Computed values

compound; system; theory; deformation energy of the surface [eV]; deformation energy of the adsorbate [eV]; interaction energy of the deformed adsorbate and surface [eV]; nonlocal dispersion term of the adsorption energy [eV]
SiMe(NMe2)3 adsorbed on α-cristobalite SiO2(101) with 4.9 single silanols per nm²; coverage 0.61 per nm², intact; r²SCAN+rVV10; 0.26; 0.11; -1.41; -0.46